At the r2SCAN meta-GGA level, TiTa2C3 (Immm) shows an absolute value of eQV_zz/h at the tantalum nucleus of 125 MHz and a highest nuclear quadrupole resonance frequency of tantalum of 24.1 MHz. At the r²SCAN+rVV10 level, CsKOHI (#11) shows an absolute value of eQV_zz/h at the iodine nucleus of 92.5 MHz and a highest nuclear quadrupole resonance frequency of iodine of 27.7 MHz. According to r2SCAN meta-GGA, Ti2TaZn3 (P4/mmm) has an absolute value of eQV_zz/h at the tantalum nucleus of 1578 MHz and a highest nuclear quadrupole resonance frequency of tantalum of 338 MHz. According to r2SCAN meta-GGA, PbInIO6 (P312) has an absolute value of eQV_zz/h at the oxygen nucleus of 8.74 MHz and a highest nuclear quadrupole resonance frequency of oxygen of 2.51 MHz. At the r²SCAN+U level, CuCaO2 (#11) shows an absolute value of eQV_zz/h at the copper nucleus of 53.7 MHz and a highest nuclear quadrupole resonance frequency of copper of 27.4 MHz. At the r2SCAN meta-GGA level, HfCrN (#129) shows an absolute value of eQV_zz/h at the hafnium nucleus of 925 MHz, a highest nuclear quadrupole resonance frequency of hafnium of 198 MHz, a V_zz(N) of 1.66 ×10²¹ V/m², a N-site field-gradient asymmetry parameter of 0.00, an absolute value of eQV_zz/h at the nitrogen nucleus of 0.821 MHz and a highest nuclear quadrupole resonance frequency of nitrogen of 0.615 MHz. At the r2SCAN meta-GGA level, CoGe (#12) shows an absolute value of eQV_zz/h at the germanium nucleus of 34.7 MHz and a highest nuclear quadrupole resonance frequency of germanium of 5.79 MHz. According to r2SCAN meta-GGA, InIrSr2N (#123) has an absolute value of eQV_zz/h at the indium nucleus of 69.9 MHz, a highest nuclear quadrupole resonance frequency of indium of 11.6 MHz, a V_zz(N) of -4.60 ×10²¹ V/m², a N-site field-gradient asymmetry parameter of 0.00, an absolute value of eQV_zz/h at the nitrogen nucleus of 2.28 MHz and a highest nuclear quadrupole resonance frequency of nitrogen of 1.71 MHz. According to r²SCAN+rVV10, HgCuSI (#33) has an absolute value of eQV_zz/h at the sulfur nucleus of 16.7 MHz, a highest nuclear quadrupole resonance frequency of sulfur of 8.52 MHz, a V_zz(I) of -14.2 ×10²¹ V/m², an I-site field-gradient asymmetry parameter of 0.83, an absolute value of eQV_zz/h at the iodine nucleus of 236 MHz and a highest nuclear quadrupole resonance frequency of iodine of 64.3 MHz. According to r2SCAN meta-GGA, Ba2BO3Br (#164) has an absolute value of eQV_zz/h at the oxygen nucleus of 3.02 MHz, a highest nuclear quadrupole resonance frequency of oxygen of 0.814 MHz, a V_zz(Br) of 1.03 ×10²¹ V/m², a Br-site field-gradient asymmetry parameter of 0.00, an absolute value of eQV_zz/h at the bromine nucleus of 7.70 MHz and a highest nuclear quadrupole resonance frequency of bromine of 3.85 MHz. At the r2SCAN meta-GGA level, GaAg2MgSr (#44) shows an absolute value of eQV_zz/h at the magnesium nucleus of 3.08 MHz, a highest nuclear quadrupole resonance frequency of magnesium of 0.912 MHz, a V_zz(Ga) of 3.58 ×10²¹ V/m², a Ga-site field-gradient asymmetry parameter of 0.46, an absolute value of eQV_zz/h at the gallium nucleus of 14.8 MHz and a highest nuclear quadrupole resonance frequency of gallium of 7.67 MHz. According to r2SCAN meta-GGA, GaIn3Sr (#107) has an absolute value of eQV_zz/h at the gallium nucleus of 8.42 MHz and a highest nuclear quadrupole resonance frequency of gallium of 4.21 MHz. At the r2SCAN meta-GGA level, Ga4Ti2Dy (#139) shows an absolute value of eQV_zz/h at the gallium nucleus of 26.7 MHz and a highest nuclear quadrupole resonance frequency of gallium of 13.7 MHz. According to r2SCAN meta-GGA, SmHS (P-6m2) has an absolute value of eQV_zz/h at the sulfur nucleus of 2.29 MHz and a highest nuclear quadrupole resonance frequency of sulfur of 1.14 MHz. According to r2SCAN meta-GGA, Ga2Zn6Mn (#12) has an absolute value of eQV_zz/h at the gallium nucleus of 16.4 MHz and a highest nuclear quadrupole resonance frequency of gallium of 8.23 MHz. At the r²SCAN+U level, Ni2ZnO4 (#88) shows an absolute value of eQV_zz/h at the nickel nucleus of 19.8 MHz, a highest nuclear quadrupole resonance frequency of nickel of 9.96 MHz, a V_zz(O) of -5.66 ×10²¹ V/m², an O-site field-gradient asymmetry parameter of 0.30, an absolute value of eQV_zz/h at the oxygen nucleus of 3.51 MHz and a highest nuclear quadrupole resonance frequency of oxygen of 1.03 MHz.